Simulation summary

tetragonal Hf2ZrNi(110) (P4/mmm), film 8.9 angstroms in thickness
functional: HSE06 hybrid DFT
work function φ: 3.67 eV

Hf5Co4Pd (P4/mmm)
functional: vdW-DF2
near-Fermi-level density of states (DOS, window half-width ≈ 0.2 eV): 0.924 states/eV per atom
spin polarisation of the electronic states near the Fermi level: 1.48 %
largest on-site spin moment: 0.866 μ_B